First-principles data

W monomer on Al(111) with a quarter of the first-layer atoms replaced by Mn
functional: r²SCAN+rVV10
remark: not checked against measurements; the adatom is metastable, as it's lower once it enters or rearranges the surface; the adatom is partly embedded, or the surface buckles under it; the added element's arrangement is assumed
Ea (exchange mechanism, adatom with surface atom): 0.343 eV

Mo monomer on Ta(110) with a quarter of the first-layer atoms replaced by Mn
functional: RPBE
remark: not checked against measurements; a lower route may have been missed; the clean slab's structure differs between functionals; the added element's arrangement is assumed
Ea (exchange mechanism, adatom with surface atom): 0.686 eV